{"compound": "orthorhombic Al3GeMgN5", "space_group": "Cmc2_1, orthorhombic", "method": "HSEsol", "computed band gap [eV]": 4.09}
{"compound": "orthorhombic O5SnSr3", "space_group": "Imma, orthorhombic", "method": "hybrid DFT (HSE06)", "computed band gap [eV]": 4.45}
{"compound": "rhombohedral BeClCsF4Mg", "space_group": "R3m, rhombohedral", "method": "hybrid DFT (HSE06)", "computed band gap [eV]": 7.00}
{"compound": "WO3", "space_group": "Pnma", "method": "HSE06+D3", "computed band gap [eV]": 2.69, "observed": "WO3 (P21/c): band gap 2.62 eV"}
{"compound": "tetragonal Al3CsSb2Te2", "space_group": "I-4m2, tetragonal", "method": "evGW0", "computed band gap [eV]": 2.35}
{"compound": "triclinic Al6GeO48Si16Tc", "space_group": "P1, triclinic", "method": "hybrid DFT (HSE06)", "computed band gap [eV]": 3.49}
{"compound": "triclinic Al3Cu2Ga3S9Te", "space_group": "P1, triclinic", "method": "DFT (r2SCAN)", "computed band gap [eV]": 2.09}
{"compound": "monoclinic S7SeSi2W2", "space_group": "Pc, monoclinic", "method": "HSE06+D3", "computed band gap [eV]": 2.43}
{"compound": "tetragonal Fe3Ni4Zn", "space_group": "P4/mmm, tetragonal", "method": "DFT (r2SCAN)", "computed band gap [eV]": 0.00}
{"compound": "CdZnIn4Se4S4", "space_group": "F-43m", "method": "DD-r2SCANH with spin-orbit coupling", "computed band gap [eV]": 1.93}
{"compound": "tetragonal AlLaN2", "space_group": "I-42d, tetragonal", "method": "hybrid DFT (HSE06)", "computed band gap [eV]": 3.23}
{"compound": "monoclinic Ag3BiGe8Na20Se28", "space_group": "P2, monoclinic", "method": "HSEsol", "computed band gap [eV]": 1.00}